{"formula": "the second transition state in the aqueous cleavage of the Al-N bond of AlF2(H2O)-NHAl(OH)2(H2O) (a cluster model of AlN) by HF2⁻", "case": "3 further explicit waters, etchant at 1 mol/L, a path on which the metal first binds the new group; at this point: Al-F forms", "xc": "B3LYP-D4/C-PCM", "Al-N bond distance (bond to the leaving group) [Å]": 2.002, "imaginary frequency (absolute value) [cm-1]": 95, "bond-forming Al–F distance [Å]": 2.815, "∠(forming bond, bond to LG) [degrees]": 90}
{"formula": "transition state 3 in the aqueous-phase Al–N scission of the AlN model cluster AlCl₂(H₂O)-NH₂ by H₃PO₄", "case": "3 further explicit waters, etchant at 1 mol/L, a path on which the metal first binds the new group; at this point: Al-N breaks and H transfer", "xc": "B3LYP-D4/C-PCM", "Al-N bond distance (bond to the leaving group) [Å]": 2.855, "imaginary frequency (absolute value) [cm-1]": 186}